First-principles data

Si3H8 adsorbate on a Si/Ti-terminated (131) slab of C54-type TiSi2 (bulk axes a < b < c) by detailed balance with unit sticking on optB88-vdW//rev-vdW-DF2 (remark: the same calculation in rev-vdW-DF2 missed its lab check on binding energies) → log10(k_des/s⁻¹) at 200 °C -0.5, log10(k_des/s⁻¹) at 300 °C 3.1, log10(k_des/s⁻¹) at 400 °C 5.5
two-atom system of uncharged Rb and Tc in free space, Φ = V/VC, with VC the bare-nucleus Coulomb repulsion, lowest electronic state found by scalar-relativistic r²SCAN (remark: not checked against measurements) → screening function of the repulsive pair potential at 0.8 Å 0.0170, screening function of the repulsive pair potential at 0.9 Å 0.0121
gaseous TiCl3(OPh)⁺, doublet, cation of: trichloro(phenoxo)titanium by ωB97X-D3(BJ) → E_ZPE 2.707 eV
an extra K atom in amorphous In2O3, charge +1, mean over cells by PBEsol on r²SCAN geometries (remark: not checked against measurements; a learned potential made the glass) → overall barrier to travel 10 Å from the most stable position 2.87 eV